Computed values

tetragonal GeBiSbSe4 (I-4m2)
functional: DFT (r2SCAN)
heat of formation: -0.18 eV per atom

rhombohedral PdCoOS (R3m)
functional: DFT-PBEsol
heat of formation: -0.59 eV per atom

Mg14AgSb (P-6m2)
functional: SevenNet-l3i5 (machine-learned potential)
heat of formation: -0.05 eV per atom

Pt3Ni3Sn2 (P-4m2)
functional: DFT (r2SCAN)
remark: doubtful: it includes the strain energy of another functional's geometry
heat of formation: -0.30 eV per atom

tetragonal Ir2RhAl3 intermetallic (P4/mmm)
functional: DFT-PBE
heat of formation: -0.99 eV per atom

cubic Sr2PbMoO6 (strontium lead molybdenum oxide) (Fm-3m)
functional: DFT-PBEsol
heat of formation: -2.13 eV per atom

cubic HgSO4 (F-43m)
functional: PBE+D3(BJ)
heat of formation: -0.86 eV per atom
experiment: HgSO4 (Pmn21): formation enthalpy -704.17 kJ/mol (298 K)

trigonal HfSn2S3Se3 (P3m1)
functional: LAK
remark: doubtful: it includes the strain energy of another functional's geometry
heat of formation: -0.79 eV per atom